First-principles data

Formula; Space group; System; Functional; Remark; me* [m0]; expt.
BeCdSSe; P3m1; -; DFT (PBEsol); -; 0.15; -
B4 OZn; -; +1.2% isotropic strain within the (0001) plane; DFT-LDA; -; 0.15; unstrained OZn (P63mc): electron mass 0.28 m_e (density-of-states)
rock-salt BaO; -; -; GLLB-SC; -; 0.52; BaO (phase not stated): electron mass 0.59 m_e (600 K, Hall mobility)
Ca₃PbSe₄; Pm3̄m; -; r2SCAN meta-GGA; -; 0.15; -
AlN₄Sc₃; I4/mmm; -; DFT (PBEsol); doubtful: the gap is so narrow that the bands may be inverted; 0.20; -
Al3AsSb2; P3m1; +1.5% uniaxial strain along [0001]; WC; -; 0.09; -
wurtzite BP; -; +2.4% isotropic strain within the (112̄0) plane; DFT (PBE); doubtful; 0.36; unstrained BP (zincblende, F-43m): electron mass 0.67 m_e (300 K)
ClF₃K₄; Pm3̄m; -; LAK; -; 0.52; -